a-InGaZnO$_4$ (low density, 5.53 g/cc), Zn atom (bonded to 4 O; 3.54 Å from the defect) at an O vacancy holding two H (charge +2; as one H on metal and a hydroxyl; the missing O was bonded to 4 In; nearest metals In at 2.3 Å, In at 2.3 Å, In at 2.3 Å, In at 2.6 Å and Ga at 3.6 Å) | DFT (r2SCAN) (remark: not checked against measurements; a learned potential made the glass; without the cell's charged background, about 0.2 eV higher per unit of positive charge; with the core hole its sign may differ) | initial-state Zn 1s binding-energy shift (relative to its element's mean in the defect-free film): 0.26 eV | initial-state Zn 1s binding-energy shift (relative to the same atom without the defect): 0.03 eV